amorphous HfO2 on amorphous SiO2, interstitial H (charge +1; 4.0 Å into the amorphous HfO2 from the interface; nearest its centre are H at 0.0 Å, O at 1.0 Å and O at 2.0 Å) in a stack
functional: PBEsol on HSE06 geometries
remark: atoms' shifts narrowly missed their lab check; one small model of the interface; includes a wider rearrangement of the stack
initial-state O 1s core-electron binding energy shift (ΔCEBE) induced by the defect on one atom lying 3.4 Å from its centre, the higher in value of 2 classes at that radius: 0.66 eV
defect-induced initial-state ΔEB(Hf 4f) for one atom at a distance of 3.4 Å from the defect center: 0.32 eV
defect-induced initial-state ΔEB(O 1s) for one atom at a distance of 3.5 Å from the defect center: 0.20 eV

amorphous Al2O3 film on amorphous InGa3Zn2O8, O vacancy (charge +2; 6.5 Å into the amorphous InGa3Zn2O8 from the interface; nearest its centre are O at 1.5 Å, Ga at 2.0 Å and In at 2.4 Å) in a stack
functional: PBEsol on HSE06 geometries
remark: atoms' shifts narrowly missed their lab check; one small model of the interface; includes a wider rearrangement of the stack; atoms move off their sites
initial-state O 1s core-electron binding energy shift (ΔCEBE) induced by the defect on one atom lying 2.9 Å from its centre, the higher in value of 2 classes at that radius: 1.15 eV
defect-induced initial-state ΔEB(O 1s) for one atom at a distance of 3.0 Å from the defect center: 0.39 eV
defect-induced initial-state ΔEB(Ga 2p) for one atom at a distance of 3.1 Å from the defect center: 0.40 eV
defect-induced initial-state ΔEB(In 3d) for one atom at a distance of 3.3 Å from the defect center: 0.30 eV
defect-induced initial-state ΔEB(O 1s) for one atom at a distance of 3.3 Å from the defect center: 0.94 eV
initial-state contribution to the defect-induced O 1s binding-energy shift ΔEB of an individual atom 3.4 Å from the defect center (algebraically lower of 2 distinct shifts at that distance): 0.40 eV

SiO2 film on the Si(110) substrate, Si dangling bond (backed by three O) with B in place of the Si (charge 0; 4.1 Å into the amorphous SiO2 from the interface; nearest its centre are B at 0.0 Å, O at 1.4 Å and O at 1.4 Å) in a stack
functional: PBEsol on HSE06 geometries
remark: atoms' shifts narrowly missed their lab check; one small model of the interface
initial-state contribution to the defect-induced O 1s binding-energy shift ΔEB, averaged over 2 atoms at a distance of 3.4 Å from the defect center: 0.03 eV
defect-induced initial-state ΔEB(O 1s) for one atom at a distance of 3.5 Å from the defect center: -0.01 eV
defect-induced initial-state ΔEB(O 1s) for one atom at a distance of 3.6 Å from the defect center: -0.02 eV
defect-induced initial-state ΔEB(O 1s) for one atom at a distance of 3.7 Å from the defect center: 0.02 eV
defect-induced initial-state ΔEB(O 1s) for one atom at a distance of 3.8 Å from the defect center: 0.02 eV
defect-induced initial-state ΔEB(O 1s) for one atom at a distance of 3.9 Å from the defect center: 0.04 eV

SiO2 on the polar faces of 4H-SiC, interstitial H (charge 0; spin moment 1 μB; 1.2 Å into the amorphous SiO2 from the interface at the Si face (0001) of 4H-SiC; nearest its centre are H at 0.0 Å, C at 1.1 Å and H at 1.8 Å) in a stack
functional: PBEsol on HSE06 geometries
remark: atoms' shifts narrowly missed their lab check; one small model of the interface
defect-induced initial-state ΔEB(O 1s) for one atom at a distance of 3.1 Å from the defect center: 0.00 eV
defect-induced initial-state ΔEB(O 1s) for one atom at a distance of 3.2 Å from the defect center: 0.03 eV
defect-induced initial-state ΔEB(O 1s) for one atom at a distance of 3.3 Å from the defect center: 0.01 eV
defect-induced initial-state ΔEB(Si 2p) for one atom at a distance of 3.4 Å from the defect center: 0.02 eV
defect-induced initial-state ΔEB(O 1s) for one atom at a distance of 3.5 Å from the defect center: -0.01 eV
defect-induced initial-state ΔEB(O 1s) for one atom at a distance of 3.6 Å from the defect center: 0.02 eV